Calculated properties

At the DFT-r2SCAN level, L12 MgPt3 shows an electronic density of states near the Fermi level (within about 0.4 eV) of 0.744 states/eV per atom, a Voigt–Reuss–Hill shear modulus of 88.55 GPa, a Young's modulus (Voigt–Reuss–Hill average) of 232.3 GPa, a single-crystal elastic constant C11 of 287.0 GPa, a single-crystal elastic constant C12 of 164.8 GPa and a single-crystal elastic constant C44 of 113.6 GPa.

At the HISS level, Ca6YSe8 (I4/mmm) shows an electronic density of states near the Fermi level (within about 0.4 eV) of 0.357 states/eV per atom.

According to DFT-HSE06, nitrogen substituting for carbon in SnSi3CGe3 (Pmm2) (on 1 of 4 sublattice sites) has an electronic density of states near the Fermi level (within about 0.4 eV) of 0.118 states/eV per atom.

At the EV93 level, Cr3FeCo4 (Fmm2) shows an electronic density of states near the Fermi level (within about 0.4 eV) of 1.065 states/eV per atom.

According to WC, W substituting for Ti in TiFe4Au (F-43m) (1 in 4) (remark: doubtful) has an electronic density of states near the Fermi level (within about 0.4 eV) of 0.922 states/eV per atom, a spin polarization P close to the Fermi level of -26.71 %, a net spin magnetisation per cell of 27.16 μB and a maximum local spin moment of 2.005 μB.

At the DFT (LDA) level, antimony substituting for tellurium in Sn2S3Te (P3m1) (on 1 of 4 sublattice sites) shows an electronic density of states near the Fermi level (within about 0.4 eV) of 0.283 states/eV per atom.

At the SOGGA level, LaCo (P63/mmc) shows an electronic density of states near the Fermi level (within about 0.4 eV) of 0.825 states/eV per atom, a spin polarization P close to the Fermi level of -5.12 % and a maximum local spin moment of 0.699 μB.

At the DFT-PBEsol level, Li substituting for Si in Co3Si (P63/mmc) (16.7% Li) (remark: doubtful: the cells may be in different spin or electronic states, so their differences needn't come from the stated change) shows an electronic density of states near the Fermi level (within about 0.4 eV) of 1.299 states/eV per atom and a net spin magnetisation per cell of 19.44 μB.